Simulation summary

r2SCAN gives SrNiCuIn in R3m a number of 3d electrons per nickel atom in filled states of 9.0, a band center ε_3d − EF of occupied Ni states of -1.42 eV, a number of 3d electrons per copper atom in filled states of 9.8, a band center ε_3d − EF of occupied Cu states of -3.13 eV, a number of 5s electrons per indium atom in filled states of 1.4 and a band center ε_5s − EF of occupied In states of -6.13 eV.
r2SCAN+rVV10 gives Ag2K2Te4Ti in No. 21 a number of 5s electrons per tellurium atom in filled states of 1.8, a centre of gravity of the occupied Te 5s states with respect to the top of the valence band of -10.96 eV, a number of 5p electrons per tellurium atom in filled states of 4.8 and a centre of gravity of the occupied Te 5p states with respect to the top of the valence band of -2.34 eV.
r2SCAN predicts that PtSnSi in R-3m has a number of 5d electrons per platinum atom in filled states of 8.9, a band center ε_5d − EF of occupied Pt states of -4.65 eV, a number of 5s electrons per tin atom in filled states of 1.6, a band center ε_5s − EF of occupied Sn states of -6.86 eV, a number of 5p electrons per tin atom in filled states of 2.5 and a band center ε_5p − EF of occupied Sn states of -3.05 eV.
r2SCAN+rVV10 predicts that NpRb2Te4Y in No. 10 has a number of 4p electrons per rubidium atom in filled states of 6.0, a centre of gravity of the occupied Rb 4p states with respect to the top of the valence band of -11.58 eV, a number of 4d electrons per yttrium atom in filled states of 1.8, a number of 6d electrons per neptunium atom in filled states of 1.9, a number of 5f electrons per neptunium atom in filled states of 4.2 and a centre of gravity of the occupied Np 5f states with respect to the top of the valence band of -0.49 eV.